First-principles data

4H-SiC (P63mc), As on Si's site next to interstitial O, in its lowest form at each charge | HSE (remark: not checked against measurements) | Fermi level above EV at which the stable charge state changes between +1 and -1, for a hydrostatic volume change of -1.5% 2.162 eV | Fermi level above EV at which the stable charge state changes between +1 and -1, for a hydrostatic volume change of +1.5% 2.169 eV | Fermi level above EV at which the stable charge state changes between +1 and -1, with -2% biaxial strain in the (001) plane 2.266 eV | Fermi level above EV at which the stable charge state changes between +1 and -1, with +2% biaxial strain in the (001) plane 1.890 eV | ε(+1/-1) − E_VBM for the lowest-energy orientation under [100] uniaxial stress at -1% strain 2.146 eV | ε(+1/-1) − E_VBM for the lowest-energy orientation under [100] uniaxial stress at +1% strain 2.100 eV